Calculated properties

According to PET-MAD-S 1.6 (machine-learned potential), a neutral B interstitial defect (B_i) in monoclinic Sc3InHf2N6 [Pm] (24-site supercell, all Δμ = 0 relative to the elemental phases) has a formation energy of 4.4 eV. According to DFT-HSE06, neutral Cu on the S site (Cu_S) (next to 4 Sc) in cubic Sc5CuS8 [F-43m] (28-site supercell, all Δμ = 0 relative to the elemental phases) (remark: doubtful: it includes the strain energy of another functional's geometry) has a formation energy of 5.7 eV. According to r2SCAN+SOC, a neutral In-on-Sn antisite in Mg9InSn2 [P4/mmm] (24-atom cell, from the pure elements) (remark: doubtful: it includes the strain energy of another functional's geometry) has a formation energy of 0.1 eV. At the DFT-PBEsol level, a neutral Al vacancy (V_Al) (next to 8 Al and 1 Fe) in triclinic LaFeAl11 [P-1] (26-site supercell, all Δμ = 0 relative to the elemental phases) shows a formation energy of 0.8 eV. According to DFT (LDA), a neutral C vacancy (site 3 of 3) in Ti5Nb3C4 [Cm] (24-atom cell, from the pure elements) (remark: doubtful: it includes the strain energy of another functional's geometry) has a formation energy of 2.9 eV. At the DFT-r2SCAN level, neutral Ir on the Mn site (Ir_Mn) in cubic TiMnIrSn [F-43m] (32-site supercell, all Δμ = 0 relative to the elemental phases) (remark: doubtful: the cells may be in different spin or electronic states, so their differences needn't come from the stated change) shows a formation energy of 0.5 eV. According to DFT-r2SCAN, a neutral Na vacancy in NaTlS3 [Cm] (30-atom cell, from the pure elements) has a formation energy of 2.6 eV. At the r2SCAN+SOC level, a neutral Pd vacancy (V_Pd) (14-fold site) in rhombohedral Sc2Pd3Sn2 [R3m] (28-site supercell, all Δμ = 0 relative to the elemental phases) (remark: doubtful: it includes the strain energy of another functional's geometry) shows a formation energy of 0.8 eV. At the DFT-HSE06 level, a neutral Ar interstitial in Sr2PdCu4Sb3 [P-4m2] (30-atom cell, from the pure elements) (remark: doubtful: it includes the strain energy of another functional's geometry) shows a formation energy of 4.0 eV. At the PET-OMAD-S (machine-learned potential) level, a neutral Y vacancy (3-fold site) in Y8GaTe4S3 [R-3m] (32-atom cell, from the pure elements) shows a formation energy of 1.8 eV. At the SOGGA11 level, a neutral Se vacancy in Ag3SeF2 [Immm] (30-atom cell, from the pure elements) (remark: doubtful: it includes the strain energy of another functional's geometry) shows a formation energy of 0.0 eV. According to DFT-HSE06, a neutral Co vacancy in HCoO2 [R-3m] (64-atom cell, from the pure elements) (remark: doubtful: it includes the strain energy of another functional's geometry) has a formation energy of 8.2 eV. According to DFT-r2SCAN, a neutral Te-on-Sn antisite in PbSnTe2 [R3m] (28-atom cell, from the pure elements) has a formation energy of 1.4 eV. According to MACE-MPA-0 (machine-learned potential), a neutral La vacancy (V_La) (8-fold site) in orthorhombic La5SnGe2 [Fmmm] (32-site supercell, all Δμ = 0 relative to the elemental phases) has a formation energy of 1.9 eV. According to rev-vdW-DF2, a neutral Ni vacancy (V_Ni) (next to 4 Fe, 4 Ni and 4 Pt) in tetragonal Fe2Pt2PdNi3 [P4mm] (32-site supercell, all Δμ = 0 relative to the elemental phases) (remark: doubtful: it includes the strain energy of another functional's geometry) has a formation energy of 1.6 eV. According to DFT (LDA), a neutral O interstitial defect (O_i) in monoclinic Mo4S3Se2Te3 [Pm] (24-site supercell, all Δμ = 0 relative to the elemental phases) (remark: doubtful: it includes the strain energy of another functional's geometry) has a formation energy of 0.0 eV. According to DFT-r2SCAN, a neutral native S interstitial (S_i) in tetragonal InGaS2 [I4/mcm] (32-site supercell, all Δμ = 0 relative to the elemental phases) has a formation energy of 1.8 eV. At the DFT-r2SCAN level, a neutral O vacancy (V_O) (site 3 of 3) in monoclinic La2YLuO6 [P21/c] (40-site supercell, all Δμ = 0 relative to the elemental phases) shows a formation energy of 7.0 eV. At the DFT-HSE06 level, a neutral Zn-on-Ge antisite in Cu2ZnGeS2Te2 [Fmm2] (32-atom cell, from the pure elements) (remark: doubtful: it includes the strain energy of another functional's geometry) shows a formation energy of -0.2 eV. At the DFT-HSE06 level, a neutral As vacancy (V_As) (next to 3 Al and 1 In) in rhombohedral InAl5N4As2 [R3] (48-site supercell, all Δμ = 0 relative to the elemental phases) (remark: doubtful: it includes the strain energy of another functional's geometry) shows a formation energy of 2.4 eV. At the r2SCAN-L level, a neutral Ga vacancy (V_Ga) (next to 3 N and 1 P) in triclinic Ga2Al3N2P3 [P1] (30-site supercell, all Δμ = 0 relative to the elemental phases) (remark: doubtful: it includes the strain energy of another functional's geometry) shows a formation energy of 4.1 eV. At the r2SCAN+D3(BJ)-ATM level, a neutral Zn vacancy (V_Zn) in rhombohedral Zn2BiSbO6 [R-3] (40-site supercell, all Δμ = 0 relative to the elemental phases) shows a formation energy of 4.9 eV. According to DFT-r2SCAN, a neutral S vacancy (V_S) (site 3 of 5) in monoclinic Pb7S5SeTe [Cm] (42-site supercell, all Δμ = 0 relative to the elemental phases) has a formation energy of 2.5 eV. According to DFT-HSE06, a neutral B interstitial in Zr3Pt4Si4 [Immm] (33-atom cell, from the pure elements) (remark: doubtful: it includes the strain energy of another functional's geometry) has a formation energy of 2.4 eV.